DFT results

When Ba2AgIn3Sn4 (P-4m2) is calculated with r²SCAN, the 5p-projected electron count per Ba site in the occupied bands is 6.0, the occupied Ba 5p band center relative to the Fermi level is -14.51 eV, the 4d-projected electron count per Ag site in the occupied bands is 9.9, the occupied Ag 4d band center relative to the Fermi level is -4.77 eV, the 5s-projected electron count per In site in the occupied bands is 1.2 and the occupied In 5s band center relative to the Fermi level is -6.13 eV.
We ran r2SCAN+rVV10 on Sr2GeS4 (P21/m) and found that its b-axis electron effective mass is 0.64 m0, its electron effective mass at 3° from the c axis is 0.86 m0 and its electron effective mass m* along a direction tilted 3° from the reciprocal axis a* is 3.1 m0.
When PdNiW (No. 63) is calculated with r²SCAN, the DOS at the Fermi level is 0.60 per eV per atom.
We ran r²SCAN on Ag3Pt (No. 187) and found that its first-neighbor distance r(Ag–Ag) is 2.83 Å and its first-neighbor distance r(Pt–Pt) is 2.83 Å.
We ran r2SCAN+U on Fe2V3SbP6O24 (No. 1) and found that its me* at 4° from b is 11 m0.
When SrScPt2Ga2 (P-3m1) is calculated with r²SCAN, the nearest-neighbour Pt–Ga distance is 2.54 Å, the nearest-neighbour Sc–Pt distance is 2.89 Å and the nearest-neighbour Sr–Ga distance is 3.40 Å.
When C14H11Cl2NO (No. 9) is calculated with r2SCAN+rVV10 shifted to the HSE06 gap, the RI at 589 nm (5° from the c axis) is 1.76, the refractive index along the b axis at 589 nm is 1.84 and the refractive index at 589 nm for light polarized almost perpendicular to the bc plane is 1.94.
We ran r²SCAN on TlEuS2O8 (No. 13) and found that its effective density of states in the valence band at room temperature is 8e+20 cm⁻³, its ΔE to next VB (same spin) is 0.00 eV and its energy separation between the spin-up and spin-down valence-band maxima is 0.18 eV.